Crystal; Symmetry; Method; Result; experiment
Pu2C3-type Yb2C3; -; r2SCAN; "CIELAB lightness 77; CIELAB red-green coordinate a* 0.00; b* value 3; colour coordinate C* (CIELAB) 3"; -
NaBeF3; C2/c; r2SCAN; V/N 11 Å³ per atom; -
TlSrIO6; P-31c; r2SCAN shifted to the HSE06 gap; "RI (long-wavelength limit) 1.88; high-frequency relative permittivity 3.52; index of refraction at 589 nm 1.92; static electronic birefringence 0.090; optical birefringence at 589 nm 0.099; constringence 29"; -
Sr2HoSbO6; P21/c; r2SCAN; "shear modulus of elasticity 80.7 GPa; Young's modulus of elasticity 205 GPa; Poisson's ratio 0.27; calculated density 6.64 g/cm3; bulk modulus (K) 149 GPa; universal anisotropy index A^U 0.12"; Sr2HoSbO6 (tetragonal): density 6.69 g/cm³